Simulation summary

According to r²SCAN+rVV10//rev-vdW-DF2, the reaction Ru(Me-amd)* + H* → Ru* + HMe-amd* on Ru(10-11) (HMe-amd: N,N'-dimethylacetamidine, Me-amd: N,N'-dimethylacetamidinate) (remark: the same calculation in rev-vdW-DF2 missed its lab check; the saddle is only one stage's, and another may be higher; DFT didn't follow the whole path) has a transition-state energy relative to the separately adsorbed reactants of 1.75 eV.